Simulation summary

Q: What does EAM (force field) give for tetragonal PdPt3 (space group I4/mmm)?
A: The lowest optical phonon at the zone centre (negative if imaginary) is 105.9 cm⁻¹.

Task: estimate the PBEsol result for hexagonal Ti4GaC2P (space group P-6m2).
Answer: density of states within about 0.2 eV of the Fermi level 0.525 states/eV per atom, shear modulus (Hill average) 113.4 GPa, Young's modulus (Hill average) 277.3 GPa, elastic constant C11 297.7 GPa, elastic constant C12 91.68 GPa and elastic constant C13 104.7 GPa